First-principles data

compound; symmetry; case; theory; remark; result
Cu2VGaO4; P-6m2, no. 187; at the lattice parameters of Cu2AlGaO4; r2SCAN; -; "mean distance to the nearest neighbour 1.850 Å; mean distance from the V site to its 6 nearest neighbours 1.984 Å"
W2V2STe7; P3m1, no. 156; +2% biaxial strain in (0001), no Poisson relaxation; r2SCAN+rVV10; -; "mean distance to the nearest neighbour 2.682 Å; shortest distance from Te to its first shell of neighbours 2.705 Å; longest distance from Te to its first shell of neighbours 2.755 Å"
Ag2NiCuAl6; Amm2, no. 38; at the lattice parameters of Ru2NiCuAl6; r2SCAN; -; "mean distance to the nearest neighbour 2.529 Å; mean distance from the Ag site to its 14 nearest neighbours 2.766 Å"
LaInCu2Te4; P2/m, no. 10; at the lattice parameters of YInCu2Te4; r2SCAN; -; "mean distance to the nearest neighbour 2.677 Å; mean distance from the La site to its 6 nearest neighbours 3.159 Å"
L12 LuGa3; -; at the lattice parameters of UGa3; PBEsol; -; "mean distance to the nearest neighbour 2.969 Å; mean distance from the Lu site to its 12 nearest neighbours 2.969 Å"
Cd2Sn5S7; R3m, no. 160; at the lattice parameters of Cd2Zn5S7; r2SCAN; -; "mean distance to the nearest neighbour 2.466 Å; mean distance from the Sn site to its 4 nearest neighbours 2.565 Å"
AuIF6; R-3, no. 148; -; PBEsol; doubtful; "mean distance to the nearest neighbour 2.062 Å; lattice constant a 6.200 Å; lattice constant c 15.19 Å"
Cs2CaZn2S4; C2/m, no. 12; +2% [010] uniaxial strain, lateral dimensions fixed; HSE06; -; "mean distance to the nearest neighbour 2.659 Å; shortest distance from Zn to its first shell of neighbours 2.287 Å; longest distance from Zn to its first shell of neighbours 2.458 Å"
LiVTe2; P63/mmc, no. 194; at the lattice parameters of LiNbTe2; PBEsol; -; "mean distance to the nearest neighbour 2.771 Å; mean distance from the V site to its 6 nearest neighbours 2.712 Å"
AlTe; Fm-3m, no. 225; at the lattice parameters of InTe; PBEsol; -; "mean distance to the nearest neighbour 3.070 Å; mean distance from the Al site to its 6 nearest neighbours 3.070 Å"
MnAu2Ag6; P-1, no. 2; +2% [100] uniaxial strain, lateral dimensions fixed; PBEsol; -; "mean distance to the nearest neighbour 2.831 Å; shortest distance from Au to its first shell of neighbours 2.813 Å; longest distance from Au to its first shell of neighbours 2.942 Å"
Lu9ZnGa2; Cmmm; on the lattice of Y9ZnGa2; PBEsol; -; "mean distance to the nearest neighbour 3.167 Å; mean distance from the Lu site to its first shell of neighbours 3.345 Å"